Crystal, Space group, Functional, Result
Rh2PdSi2, "P4/mbm, no. 127", DFT-r2SCAN, PDOS(EF) of rhodium 4d orbitals per eV per atom of Rh 0.42; PDOS(EF) of palladium 4d orbitals per eV per atom of Pd 0.32; PDOS(EF) of silicon 3p orbitals per eV per atom of Si 0.25
Y8PSe3S4, "R-3m, no. 166", DFT-r2SCAN, volume-normalized absorption cross section of a small nanosphere in water (400–700 nm) 43 μm²/μm³; volume-normalized absorption cross section of a small nanosphere in water (700–1350 nm) 7.9 μm²/μm³
LiCdPuO5, "C2/c, no. 15", DFT-r2SCAN, convex hull distance ΔE_hull 68 meV atom⁻¹; cohesion energy 4.55 eV per atom; crystal density 6.53 g/cc; DFT+SOC formation energy -2.109 eV per atom
NaP7, "I41/acd, no. 142", DFT-r2SCAN, first-neighbor distance r(P–P) 2.20 Å; distance between the nearest sodium and phosphorus atoms 2.98 Å
Na2CuP4O12, "C2/c, no. 15", DFT-r2SCAN, magnetic moment per atom 0.1 Bohr magnetons per atom
CsTlNbBr6, C2/c, r2SCAN+rVV10, valence-band effective DOS at 300 K 1e+20 cm^-3; energy separation to the next valence band of the same spin 0.00 eV; energy offset to the valence-band maximum of the other spin channel 1.54 eV
Mn2O3F, "Cmcm, no. 63", r2SCAN+U, saturation magnetic polarisation Js 1.36 T
Ca2AgZn4Si3, "P-4m2, no. 115", DFT-r2SCAN, "Drude plasma frequency 4.32 eV; RMS Fermi velocity 7.53 ×10⁵ m/s; figure of merit ρ0λ 21.4 ×10⁻¹⁶ Ω m²; ħω_p,min 2.61 eV; maximum plasma frequency 4.96 eV; resistivity–mean free path product along the best axis 16.5 ×10⁻¹⁶ Ω m²"